First-principles data

| compound | symmetry | method | result |
|---|---|---|---|
| germanium diphosphide (GeP2) | P-42_1m | r2SCAN+rVV10 | density ρ 3.59 g/cm^3; decomposition energy ΔEd (compound minus competing phases) 2 meV atom⁻¹; cohesive energy 3.73 eV per atom |
| Tl2GeI4 | Pbam | r2SCAN+rVV10 | K0 19 GPa |